DFT results

Q: What does r2SCAN give for tetragonal GeSi4 in I41/a?
A: The volume is 20.6 A^3/atom.

Q: What does r2SCAN give for Mg5InTe6 in R-3m?
A: The volume is 27.1 A^3/atom.